Computed values

| crystal | space group | system | functional | electronic DOS in a window of about ±0.4 eV centered on the Fermi energy [states/eV per atom] |
|---|---|---|---|---|
| TiCoSi | Pnma | - | DFT (LDA) | 0.754 |
| MgCr$_{6}$Al$_{2}$GaAs$_{3}$ | P-6m2 | (0001) plane strained biaxially by -1% | TPSS | 0.656 |
| GeSi$_{5}$C$_{5}$Sn | Pm | (001) plane strained biaxially by +2% | DFT (LDA) | 0.105 |
| MoC (molybdenum monocarbide) | P6$_{3}$/mmc | at the lattice parameters of MoN | DFT (r2SCAN) | 0.336 |